Computed values

compound & symmetry & system & method & remark & total (electronic + ionic) dielectric constant \\
\hline
monoclinic YSeO$_3$F & P2$_1$/m & [100] axis strained uniaxially by +0.75% & r2SCAN & - & 8 \\
rhombohedral MgIn$_2$GeO$_6$ & R3 & - & r2SCAN & - & 12 \\
rhombohedral Sr$_2$SbI & R-3m & - & PBEsol & doubtful & 13 \\
monoclinic Mg$_4$BiAsN$_6$ & Cm & at the lattice parameters of Mg$_4$BiSbN$_6$ & r2SCAN & - & 11 \\
tetragonal LiCd$_2$AlSe$_4$ & I-42m & - & PBEsol & - & 9 \\
triclinic TiGe$_3$N$_4$O$_2$ & P1 & - & PBEsol & - & 8 \\
monoclinic CsK$_3$Au$_2$Sb$_2$ & Pm & - & r2SCAN+D4 & doubtful & 12 \\
yavapaiite-type BaHfP$_2$O$_8$ & - & [001] axis strained uniaxially by -1.5% & r2SCAN & - & 12 \\